Calculated properties

LDA (VWN) run on ordered FeSe0.25Te0.75 [P4mm] finished: total magnetic moment per atom = 0.94 μB per atom
DFT-LDA run on Cr2O3 [R-3c] finished: total magnetic moment per atom = 0.00 μB per atom
DFT-LDA run on Bi2FeO6Sc [R3], (0001) biaxial strain, ε = +2% (remark: not the ground state) finished: total magnetic moment per atom = 0.50 μB per atom
DFT (PBEsol) run on AgCo [R-3m], in the RhCo lattice finished: total magnetic moment per atom = 0.81 μB per atom